DFT results

1. ZrO2(-111) (monoclinic, hydroxylated, terminal OH 2.3/nm², bridging OH 2.3/nm², H2O 2.3/nm²), band of the torsion of OH2 bonded to Zr (3 modes per cell), 1.3 nm² cell: r2SCAN+rVV10 (remark: such values missed their lab check in r2SCAN+rVV10) harmonic vibrational frequency of the band's lowest mode 513 cm^-1, highest harmonic frequency in the band 518 cm^-1
2. the reaction CH3NC* → CH2NC* + H* on Ni-terminated δ-Ni2Si(100) (axes b < a < c): RPBE//rev-vdW-DF2 transition-state energy relative to the adsorbed reactant 1.10 eV
3. Au_6 on ML 1T-HfS2, unreacted with the surface: DFT (PBEsol) (remark: the same calculation in r2SCAN+rVV10 missed its lab check; the flat form isn't level) energy of the heaped or upright form less the flat-lying form -0.11 eV
4. clean W(110), reaction Hf(NMe2)4 → Hf(NMe2)3* + NMe2* (Hf(NMe2)4 = tetrakis(dimethylamido)hafnium) at a full inhibitor layer of acetic acid (bound by AcOH → C2H3O2* + ½ H2; 7.4 per nm²), less one molecule per cell,, 1.48 nm² cell, gas at 10 Pa: transition-state theory on r2SCAN+rVV10 (remark: not checked against measurements; from a constrained structure, not a true saddle; the final products' energy is unknown; the inhibitors move aside, over an unknown barrier; with estimated vibrations) common logarithm of the net per-site reaction rate in s⁻¹ at 150 °C, competition from other reactions ignored -44.6, common logarithm of the net per-site reaction rate in s⁻¹ at 250 °C, competition from other reactions ignored -37.4, common logarithm of the net per-site reaction rate in s⁻¹ at 350 °C, competition from other reactions ignored -32.5
5. Ti in place of one Si atom 4.6 Å below the Si/Ti-terminated C54-TiSi2(131) surface, axes a < b < c: RPBE on rescaled rev-vdW-DF2 geometries (remark: the same calculation in rev-vdW-DF2 missed its lab check on pure metals) E_f(Ti_Si) with respect to solid Ti and Si 0.84 eV
6. rock salt AlN with Yb on 33.3% of the cation sites, stress-free, one quasi-random Al32Yb16N48 cell: HSE06 on r2SCAN+rVV10 geometries (remark: this method missed its lab check; 4f levels left out) calculated band-gap energy (counting any defect levels) 2.7 eV
7. aqueous reaction CH3C(O)OOH + H14Si9 (SMILES [SiH2]1[SiH]2[SiH2][SiH]3[SiH2][SiH]1[SiH2][SiH]3[SiH2]2) → CH3COOH + H14OSi9 (SMILES O1[SiH2][SiH]2[SiH2][SiH]3[SiH2][SiH]1[SiH]([SiH2]2)[SiH2]3), undissociated molecules at 1 mol/L in pure water, no explicit solvent: r2SCAN-D4/SMD//B3LYP-D4 (remark: checked against only a few measurements) G(products) − G(reactants) at 25 °C -455.5 kJ/mol
8. InGaZnO4 in a low-density amorphous state at 5.53 g/cm³, Ga atom (neighbours O at 1.80, 1.84 and 1.87 Å; H at 1.72 Å; nearest metal In at 3.15 Å; 1.72 Å from the defect) at an O vacancy holding one H (charge -1; as H on metal; the missing O was bonded to 2 In, 1 Ga and 1 Zn; nearest metals Zn at 1.9 Å, Ga at 2.0 Å, In at 2.6 Å, In at 2.8 Å and Ga at 3.2 Å): DFT (r2SCAN) (remark: not checked against measurements; a learned potential made the glass; metals trap two of the electrons, and in HSE06 such forms are almost never as stable as charge +1; without the cell's charged background, about 0.2 eV higher per unit of positive charge; with the core hole its sign may differ) initial-state ΔBE(Ga 1s) vs. the Ga mean in the defect-free film 0.51 eV, Ga 1s BE shift (initial state only, same atom, defective minus pristine) 0.24 eV
9. the gas-phase dissociative electron attachment e⁻ + IrCl2Br → IrCl2 + Br⁻: r2SCAN-D4//ωB97X-D3(BJ) (remark: not checked against measurements) 0 K thermochemical threshold energy -1.04 eV
10. the gas-phase dissociation SiH2(SH) → SiH2 + SH: B2GP-PLYP-D3(BJ)//ωB97X-D3(BJ) (remark: not checked against measurements) bond cleavage energy at 0 K 2.88 eV
11. H at the Rh/TiN coincidence phase boundary with (111) planes facing each other and N-terminated TiN, one solute atom per 1.00 nm², matched at 16:13 surface cells, rotated by 13.9°, TiN strained by -0.4% and -0.4%: DFT (r2SCAN) (remark: not checked against measurements; an idealized interface, with no sites tried inside the TiN; the host has moments that may be an artifact) free-surface segregation energy (interstitial, bulk Rh reference, solute on the TiN fracture face, negative = binding) -1.55 eV
12. low-cristobalite SiO2(101) (NH2 coverage: 4.9 nm⁻²), band of the symmetric N-H stretch of weakly hydrogen-bonded NH2 bonded to Si (the lower in wavenumber of 2 such; 4 modes per cell), 1.6 nm² cell: DFT (PBEsol) (remark: one of several forms of this termination) mean bond length ⟨r⟩ of the stretching bonds 1.033 Å